Simulation summary

Crystal; Symmetry; Theory; Result
SnZnSe2; P3m1, #156; r2SCAN+D3(BJ); "C33 28.93 GPa; C44 8.69 GPa; Poisson's ratio (Voigt–Reuss–Hill average) 0.286"
hexagonal ZrO; P-62m; DFT (PBEsol); "C33 375.6 GPa; C44 141.2 GPa; Poisson's ratio (Voigt–Reuss–Hill average) 0.258; aggregate compressional wave velocity VP 7.341 km s⁻¹; polycrystalline transverse sound velocity 4.193 km s⁻¹; elastic Debye temperature θD 596.0 K"